Calculated properties

(Ge)(O)(Si)Si dangling-bond center, with the DB on the central Si, near the SiO2/Si0.5Ge0.5(001) interface (Si0.5Ge0.5 coherently strained to Si), 0.7 Å into the Si0.5Ge0.5 from interface 2, total charge 0, reaction: Si-H + HF → Si-F + H2
functional: r2SCAN + transition-state theory with a kT/h prefactor
remark: one path at one site in one model; not checked against measurements
log10 of the zero-point-corrected forward rate per second (at 125 °C): -0.8
log10 of the zero-point-corrected forward rate per second (at 400 °C): 5.0